hybrid DFT (HSE06) gives BeZnSn2As4 in I-4, #82 a calculated Eg of 1.15 eV.

DFT (r2SCAN) predicts that the 121Sb Mössbauer resonance in TiV2Sb in Ama2, #40 has an isomer shift at Sb nuclei (InSb standard) of 3.32 mm/s, an electric quadrupole interaction parameter eQV_zz for antimony of -1.13 mm/s, an EFG Vzz (Sb) of 2.57 ×10²¹ V/m² and an asymmetry parameter η of the Sb EFG tensor of 0.58.

DFT (r2SCAN) gives La4Ti5O2S12 in Amm2, #38 a net magnetization of 0.051 T.

r2SCAN+rVV10 predicts that Rb2MnSeS2 in C2/m, #12 has an avg. Bader vol. (Rb) of 28.4 Å3, an avg. Bader vol. (Mn) of 11.6 Å3, an avg. Bader vol. (Se) of 40.9 Å3 and an avg. Bader vol. (S) of 34.8 Å3.

r2SCAN shifted to the HSE06 gap+SOC predicts that CsPaUO6 in Imma, #74 has an a-axis refractive index at 589 nm of 1.97, a real part of the refractive index for E ∥ b at 589 nm of 1.98 and a nc(589 nm) of 1.97.

DFT (r2SCAN) gives Hf2CS MAX phase a Hf–C nearest-neighbor distance of 2.29 Å and a Hf–S nearest-neighbor distance of 2.66 Å.

r2SCAN+U gives LiFeGaF6 in P42nm, #102 an EFG Vzz (Ga) of 2.24 ×10²¹ V/m², an asymmetry parameter η of the Ga EFG tensor of 0.35, an unsigned quadrupole coupling constant (QCC) of Ga of 9.25 MHz and a highest-frequency Ga NQR line of 4.72 MHz.

r2SCAN+rVV10 predicts that Tl2UPuSe4 in P2/m, #10 has an electron effective mass in a direction tilted 3 degrees from the a axis of 2.3 m_0, an electron m* (∥ b) of 6.8 m_0 and an electron effective mass at 3° from the normal to the ab plane of 38 m_0.

r2SCAN+rVV10 gives Sr4Bi2S in Cmce an elastic shear modulus of 18.4 GPa, a Young's modulus of elasticity of 46.6 GPa, a Poisson's ratio of 0.27, a density of 5.07 g/cc, a bulk modulus under hydrostatic loading of 33.3 GPa and a universal elastic anisotropy index of 0.70.

DFT (r2SCAN) gives La5CO4 in I4/m an EFG Vzz (C) of 0.55 ×10²¹ V/m², an asymmetry parameter η of the C EFG tensor of 0.00, an EFG Vzz (O) of 0.39 ×10²¹ V/m², an asymmetry parameter η of the O EFG tensor of 0.61, an unsigned quadrupole coupling constant (QCC) of O of 0.241 MHz and a highest-frequency O NQR line of 0.068 MHz.

r2SCAN+SOC gives ordered Na1.5Li0.5ZrSe3 in C2/m, #12 a r2SCAN gap with SOC of 1.40 eV.

DFT (r2SCAN) gives ordered Ba0.25Sr0.75Mg in P4/mmm, #123 a hyperbolic bandwidth of 0.00 eV and a mean imaginary part of the interband dielectric function from 800 to 2500 nm of 21.

DFT (r2SCAN) predicts that ordered MgPdIn0.5Ga0.5 in Pmc21, #26 has an avg. Bader vol. (Mg) of 6.5 Å3, an avg. Bader vol. (Pd) of 27.4 Å3, an avg. Bader vol. (In) of 20.1 Å3 and an avg. Bader vol. (Ga) of 18.3 Å3.

DFT (r2SCAN) gives YAu2 in Cmcm a density of states at the Fermi level with spin-orbit coupling of 0.52 per eV per atom.

DFT (r2SCAN) gives MgTi2O5 (magnesium dititanate) in C2/c, #15 a hole effective mass mh* at 6° from the (001) normal of 1.4 m_0, a hole band mass in a direction inclined at 6° to [100] of 4.4 m_0 and a b-axis hole mass mh,b of 5.7 m_0.

DFT (r2SCAN) predicts that Mg5ZnSn in P4/mmm, #123 has an ε1 at 633 nm of -13 and an ε2 at 633 nm of 42.

DFT (r2SCAN) predicts that Nb3Al2C in P4132, #213 has a Nb–C nearest-neighbor distance of 2.22 Å and a first-neighbor distance r(Al–Al) of 2.62 Å.

DFT (r2SCAN) predicts that Ti2Ge in P63/mmc, #194 has a Ti–Ge nearest-neighbor distance of 2.60 Å and a first-neighbor distance r(Ti–Ti) of 2.68 Å.

DFT (r2SCAN) predicts that SrGaSiH in P3m1, #156 has an unsigned quadrupole coupling constant (QCC) of Ga of 26.5 MHz, a highest-frequency Ga NQR line of 13.3 MHz, an EFG Vzz (Si) of -3.18 ×10²¹ V/m², an asymmetry parameter η of the Si EFG tensor of 0.00, an EFG Vzz (H) of 0.33 ×10²¹ V/m² and an asymmetry parameter η of the H EFG tensor of 0.00.

r2SCAN+rVV10 gives Cs2KNbPo4 in I-42m, #121 a CBM effective mass of 0.88 m_0.

r2SCAN+U+rVV10 gives FeBAs2O6 in C2/c, #15 an average Bader charge of Fe of 1.91 e, an average Bader charge of B of 2.42 e, an average Bader charge of As of 1.84 e and an average Bader charge of O of -1.34 e.

r2SCAN+U gives Ni7(TeO3)6Cl2 in R-3, #148 a Te–O nearest-neighbor distance of 1.84 Å, a Ni–O nearest-neighbor distance of 1.99 Å and a Ni–Cl nearest-neighbor distance of 2.48 Å.

In experiments on AlPO4 (berlinite, P3121), the bulk modulus is 36 GPa (single crystal, isothermal, pressure derivative assumed 4, static compression). DFT (r2SCAN) predicts that AlPO4 (aluminum orthophosphate) in C2, #5 has an incompressibility of 11 GPa.

DFT (r2SCAN) gives Zr2Ni2Zn in P4/mbm an atomic volume of 16.0 Å^3/atom.